Within r2SCAN+U, cubic NiO is found to have a free path beyond which half of the heat is carried at 300 K by the Boltzmann equation in r2SCAN+U of 161.3 nm and a share of the heat-carrying phonons' scattering that is by four-phonon collisions at 300 K by the Boltzmann equation in r2SCAN+U of 8.8 %.
Hg6Th (P4/mmm, tetragonal) was studied in Meep, on r2SCAN, where its wire-grid extinction ratio at 193 nm equals 7.1 dB and its wire-grid transmittance at 193 nm equals 21 %.
calcite-type GaBO3 was studied in r2SCANh, where its calculated least direct gap equals 6.14 eV, its calculated band gap with spin-orbit coupling equals 6.13 eV, its density equals 5.03 g/cm³ and its energy above competing phases equals -31 meV/atom.
K3SbSe4 (R3c) was studied in r2SCAN meta-GGA, where its electronic permittivity by r2SCAN equals 4.41.
orthorhombic perovskite GaYO3 was studied in r2SCAN meta-GGA, where its volume equals 11.0 Å³ per atom.
Within the Bethe-Salpeter equation for an X-ray absorption spectrum (on r2SCAN's bands), Ca2Cu2HfS5 (C2/m) (remark: at one of S's 3 sites) is found to have a cross-section at the first peak of the S K edge by the Bethe-Salpeter equation of 0.11 Mb.
Within r2SCAN meta-GGA, AuPd2Zr2 (Cmcm, orthorhombic) is found to have a width of the hyperbolic range of photon energy of 0.00 eV, a chroma C* of 4, a lightness L* of 71, a redness a* of 3, a yellowness b* of 2 and a least plasma energy over polarisations of 3.31 eV.
Within r2SCAN with the gap of HSE06, with independent particles, IrNiSr2O6 (I4/m, tetragonal) is found to have a film's extinction coefficient k at 248 nm of 0.63 and a film's refractive index n at 248 nm of 1.67.